First-principles data

compound & symmetry & method & result \\
\hline
AlTi3O8 & Pmmn & r2SCAN+U & calculated least direct gap 0.20 eV \\
Cu2CdSnTe3S & Cm & the study of doping limits (r2SCAN+rVV10, against HSE06's band edges) & n-type doping limit below the conduction-band bottom 0.28 eV; p-type doping limit above the valence-band top -0.04 eV \\